Calculated properties

Task: estimate the transition-state theory on optB88-vdW//r2SCAN+rVV10 (no better than guessing on published processes) result for the initial uptake of (cyclopentadienyl)tris(dimethylamido)hafnium with no inhibitor on NH2/NH-terminated a-Si3N4 (4.3 and 4.3 nm⁻², respectively) versus OH-terminated a-SiO2 (4.1 nm⁻²) (partial pressure of the precursor: 10 Pa) (remark: r2SCAN+rVV10 missed its lab check on sticking probabilities; first steps on ideal surfaces, not a film's selectivity; one patch of a glass that a learned potential made; the slab has a lower form; this approach missed its lab check on selectivity; uptake on Si3N4 may be too low).
Answer: log10 of the uptake rate on Si3N4 over that on SiO2 (150 °C) -1.1, log10 of the uptake rate on Si3N4 over that on SiO2 (250 °C) -2.4 and log10 of the uptake rate on Si3N4 over that on SiO2 (350 °C) -3.3